First-principles data

Formula & System & Functional & Remark & Gallium-71 quadrupolar coupling C_Q [MHz] & Asymmetry parameter of the nuclear quadrupole interaction \\
\hline
amorphous GaZnO_x (Ga/Zn = 2/1) & Ga atom (bonded to 3 O and 1 H; to 4 O without the defect; 1.60 Å from the defect) at an O vacancy holding one H (charge +1; as H on metal; the missing O was bonded to 3 Ga; nearest metals Ga at 1.6 Å, Ga at 2.2 Å, Ga at 2.7 Å, Zn at 3.2 Å and Ga at 3.5 Å) & r2SCAN meta-GGA & such values missed their lab check; a learned potential made the glass & 20.6 & 0.58 \\